DFT results

bare Cu(111) facet, reaction MoO2Cl* → MoO2* + Cl* (further dissociation; following MoO2Cl2 → MoO2Cl* + Cl*; the grafted Mo is bonded to three Cu of the surface), A = 0.88 nm² per surface cell by r2SCAN+rVV10 -> Bader net atomic charge on the reacting Cu atom, transition state 0.07 e, Bader net atomic charge on the reacting Mo atom, transition state 1.74 e, Bader net atomic charge on the reacting Cl atom, transition state -0.55 e
pristine Cu2O(111) surface, ligand transfer O* + SOCl2 → O-SOCl* + Cl*, which hands Cl to a top Cu atom (originally bonded to 1 O), surface area of 1.24 nm² per cell by r2SCAN+rVV10 (remark: the saddle covers only a later part of the step; the saddle may be that of another motion) -> QTAIM charge of the reacting Cu atom in the transition state 0.52 e, QTAIM charge of the reacting O atom in the transition state -1.00 e, QTAIM charge of the reacting S atom in the transition state 1.57 e, QTAIM charge of the reacting Cl atom in the transition state -0.60 e